LDA predicts that Li₂N₂S₃O₃ (space group C2, monoclinic) (remark: doubtful: the cell and its end members may not have kept one structure) has a mixing enthalpy with respect to R3̄c LiNO₃ and R3̄c LiNS₃ of 89.78 meV/atom.
BLYP predicts that a (010)-oriented MgSi surface (space group P1̄, triclinic) (5.8 Å thick film) has a calculated energy gap of 0.00 eV.
r2SCAN gives a (100) slab of WMoSi₄ (film thickness ca. 8 Å, Miller indices {001} in the underlying tetragonal lattice, As substitution at the outermost Si positions) a N(E) within ~0.2 eV of EF of 0.704 states/eV per atom.
PET-OMat-S (machine-learned potential) gives a neutral Sb-on-As antisite (Sb(As)) (site 2 of 2) in Ga₂AsSb (space group Pmm2, orthorhombic) (24-atom cell, chemical potentials of the pure elements) an energy of formation of 0.40 eV.
HSE06 predicts that a 2D slab of BiSc₃Se₂Te₄ has a calculated energy gap of 1.42 eV.
r2SCAN+SOC gives a (001)-oriented LiAgF₄ surface (space group P2₁/c, monoclinic) (4.0 Å thick film) (remark: doubtful: it includes the strain energy of another functional's geometry) a γ_surf of 0.28 J/m2.
LDA predicts that the (110) surface of 3C-SiC (space group F-43m) (15.5 Å film, hydrogen-capped) (remark: doubtful: it includes the strain energy of another functional's geometry) has a surface energy referenced to the bulk and molecular H₂ of -0.178 J/m2.
PBE+D3(BJ) predicts that TiMo₃S₈ (space group P6̄m2, hexagonal) has a N(E) within ~0.4 eV of EF of 0.136 states/eV per atom.